Simulation summary

Cu₃VSe₃Te (space group #160) was studied in PET-OMAD-S (machine-learned potential), where its stiffness matrix element C44 equals 22.89 GPa, its Poisson's ratio (Hill) equals 0.271, its speed of sound (longitudinal, polycrystalline) equals 3.377 km s⁻¹, its isotropic aggregate VS equals 1.893 km s⁻¹ and its Debye characteristic temperature from elastic data equals 224.6 K.

Within PET-OMat-S (machine-learned potential), Ta2CrRh9 (space group P-3m1) is found to have a stiffness matrix element C44 of 131.7 GPa, a Poisson's ratio (Hill) of 0.243, a speed of sound (longitudinal, polycrystalline) of 5.809 km s⁻¹, an isotropic aggregate VS of 3.382 km s⁻¹ and a Debye characteristic temperature from elastic data of 459.5 K.

W5VN6 (space group P-6m2) was studied in MACE-MPA-0 (machine-learned potential), where its stiffness matrix element C44 equals 167.5 GPa, its Poisson's ratio (Hill) equals 0.308, its speed of sound (longitudinal, polycrystalline) equals 6.867 km s⁻¹, its isotropic aggregate VS equals 3.615 km s⁻¹ and its Debye characteristic temperature from elastic data equals 565.0 K.

Within MACE-MPA-0 (machine-learned potential), Ti3Ni2Ag3 (space group P-62m) is found to have a stiffness matrix element C44 of 31.58 GPa, a Poisson's ratio (Hill) of 0.350, a speed of sound (longitudinal, polycrystalline) of 4.589 km s⁻¹, an isotropic aggregate VS of 2.202 km s⁻¹ and a Debye characteristic temperature from elastic data of 295.1 K.

RbKAu₂Se₂ (space group #164) was studied in optPBE-vdW, where its stiffness matrix element C44 equals 12.92 GPa, its Poisson's ratio (Hill) equals 0.321, its speed of sound (longitudinal, polycrystalline) equals 2.816 km s⁻¹, its isotropic aggregate VS equals 1.447 km s⁻¹ and its Debye characteristic temperature from elastic data equals 156.3 K.

MgTi₂Cr (space group #123) was studied in HISS, where its stiffness matrix element C44 equals 48.99 GPa.

Ti₂ZnSn (space group #139) was studied in MACE-MPA-0 (machine-learned potential), where its stiffness matrix element C44 equals 95.23 GPa, its Poisson's ratio (Hill) equals 0.279, its speed of sound (longitudinal, polycrystalline) equals 5.340 km s⁻¹, its isotropic aggregate VS equals 2.955 km s⁻¹ and its Debye characteristic temperature from elastic data equals 379.6 K.

Within EAM (force field), Zr₃Ag₃Cu₂ (space group #189) (remark: doubtful: it relaxed to a cell whose proportions differ from the given one's by over 8%) is found to have a stiffness matrix element C44 of 52.86 GPa, a Poisson's ratio (Hill) of 0.376, a speed of sound (longitudinal, polycrystalline) of 4.456 km s⁻¹, an isotropic aggregate VS of 1.984 km s⁻¹ and a Debye characteristic temperature from elastic data of 254.5 K.